Calculated properties

* RbKAgF6 (space group Cm): DFT-r2SCAN hole mass (along b) 14 m_e
* BaNbO₂(AsO₄) (space group P2₁/c, no. 14): DFT-r2SCAN hole mass (along b) 1.3 m_e, hole mass (at 2° from a) 5.0 m_e